Computed values

With r2SCAN, we obtain for a (001)-oriented ordered W0.5Mo0.5Si2 surface (space group I41/amd, #141) (3.9 Å film) a D(E) averaged from about 0.2 eV below to about 0.2 eV above EF of 1.053 states/eV per atom.

With PBEsol, we obtain for a (100)-oriented Si2CGe surface (space group Pmn21, #31) (5.0 Å film) a D(E) averaged from about 0.2 eV below to about 0.2 eV above EF of 0.444 states/eV per atom.

With optB88-vdW, we obtain for a free-standing 2D crystal of HfSn4S10 (space group C2/m, #12) (1 layer) (remark: doubtful: the k-mesh, or the interpolation on it, may be too coarse) a CBM effective mass of 0.74 m₀.

Calculations on cubic La2O3 (space group Ia-3) with r2SCAN yield a unit-cell edge length a of 11.37 angstrom. As measured, it has a = 11.309 Å (cubic, powder, 298 K, minority phase in V-Fe-Ti-Cr-La alloy, 5 at% La, XRD Rietveld refinement).

With LDA, we obtain for a (100)-oriented PtZnAl4 surface (space group I422, #97) (6.1 Å film) an average nearest-neighbor distance ⟨dNN⟩ of 2.506 angstrom, a separation of the film's two opposite outermost atomic planes of 4.832 angstrom and a minimum interatomic distance of 2.493 angstrom.

With HSE06@PBE, we obtain for a sheet of InGaSeTe (space group R3m) (2 layers) (remark: doubtful) an ionization potential (IP) of 5.59 eV.

Calculations on a (11-20)-oriented PdAu surface (space group R-3m, #166) (9.9 Å film) with r2SCAN (remark: doubtful) yield a D(E) averaged from about 0.2 eV below to about 0.2 eV above EF of 0.708 states/eV per atom.

With WC, we obtain for Hf2NiCu (space group Amm2, #38) a D(E) averaged from about 0.2 eV below to about 0.2 eV above EF of 0.970 states/eV per atom and a ⟨vF⟩ of 2.208 10⁵ m/s.

Calculations on CdI2-type SnSe2 with r2SCAN+D3(BJ) yield a unit-cell edge length a of 3.826 angstrom and a c of 6.223 angstrom. As measured, it has a = 3.811 Å (CdI2 type (C6)).

With r2SCAN, we obtain for N-site C (C_N) (site 3 of 3) in HfZrTiN3 (space group C2, #5) (1 in 15) a D(E) averaged from about 0.4 eV below to about 0.4 eV above EF of 0.371 states/eV per atom.

With PBEsol, we obtain for the (100) surface of KAg2SbTe4 (space group I-42m) (11.0 Å film) an E_surf of 0.17 J/m2.

Calculations on the (110) surface of Rb2SiF6 (space group Fm-3m) (12.2 Å film) with PBE yield an electron affinity (EA) of 1.52 eV.

With r2SCAN+D3(BJ)-ATM, we obtain for HfZrGeTiO8 (space group I-4, #82) a harmonic mean of the directional hole effective masses of 1.820 m₀.

Calculations on ordered Mg0.75Zn0.25O (space group R-3m, #166) with PBE0@PBE yield a calculated bandgap of 5.66 eV.

With PBE, we obtain for the (11-20) surface of BaHfS3 (space group P3m1) (4.4 Å film) (remark: doubtful: it includes the strain energy of another functional's geometry) an E_surf of 0.06 J/m2.

With HSE06@PBE, we obtain for a sheet of WMoSe4 (space group Pmma) (1 layer) an ionization potential (IP) of 5.32 eV.

Calculations on double perovskite Ca2MgWO6 with r2SCAN yield an average nearest-neighbor distance around Ca (CN = 6) of 2.445 angstrom and an average nearest-neighbor distance around Mg (CN = 6) of 2.070 angstrom.

With PBEsol, we obtain for O-site F (F_O) in inverse perovskite Ca3PbO (1 in 7) a ΔE_sub of 1.14 eV.

Calculations on a (0001)-oriented hexagonal Ni3Sn surface (4.2 Å film) with SevenNet-l3i5 (machine-learned potential) yield an E_surf of 1.21 J/m2.

With r2SCAN, we obtain for the neutral Li interstitial (Li_i) in pyrochlore La2Ti2O7 (44-atom cell) a net spin magnetisation per cell of 1 Bohr magnetons and a largest single-site spin moment (m_max) of 0.382 Bohr magnetons.

With PBE, we obtain for a (010)-oriented Li3Zn2SbO6 surface (space group C2/m, #12) (13.7 Å film) an electron affinity (EA) of 3.32 eV.

With HSE03, we obtain for N-site S (S_N) (next to 1 Al and 4 Sc) in ScAl2N3 (space group P-3m1, #164) (1 in 18) a calculated max. energy gap near EF of 2.405 eV and a calculated HOMO-LUMO energy gap ΔEHL of 0.000 eV.

Calculations on a (010)-oriented NaLiSb2Se4 surface (space group Cm, #8) (5.7 Å film) with PBEsol yield an E_surf of 0.16 J/m2.

Calculations on a neutral Si-on-Nb antisite (Si_Nb) in NbSiC2 (space group P63mc, #186) (32-atom cell, from the pure elements) with SevenNet-l3i5 (machine-learned potential) yield a formation energy of -0.65 eV.